Simulation summary

When the aqueous species HfF₅(H₂O)₂⁻ (spin singlet, pentagonal-bipyramidal coordination) is calculated with B3LYP-D4/C-PCM with no outer waters, the minimum Hf–F bond length is 2.021 angstrom, the longest Hf–F bond length is 2.056 angstrom and the Hf–OH₂ distance is 2.353 angstrom.